clean β-Ga2O3(010) slab, surface Ga atom (bonded to 3 O, and to O of the adsorbate; 0.4 Å below the adsorbate-free surface's top heavy atom) beside intact adsorbed HCOOH, adsorbed at a surface density of 0.73 × 10¹⁴ per cm²; HSE06 ΔSCF on r2SCAN+rVV10 geometries (remark: its lab check passed, but had no case like this; the surface is metastable, as it has a lower form; its calibration, in a metal, may not carry over; at best metastable, as a reacted form is lower; a bond of the surface opens); core-level Ga 2p3/2 binding energy (from the vacuum level of the adsorbate-free surface, calibrated to one measured line): 1123.46 eV
hydroxylated α-Al2O3(0001), with 15.3 bridging OH per nm², Ga atom (in CH3Ga; bonded to C, and to 3 O of the surface) of the adsorbed product of the step O-H* + O-GaMe2* → (O)2GaMe* + CH4 (earlier: GaMe3 binds at O-H and loses Me as CH4), coverage 0.73 per nm²; PBEsol ΔSCF on r2SCAN+rVV10 geometries (remark: its lab check passed, but had no case like this; its calibration, in a metal, may not carry over; the product may have lower forms); core-level Ga 2p3/2 binding energy (from the vacuum level of the adsorbate-free surface, calibrated to one measured line): 1121.07 eV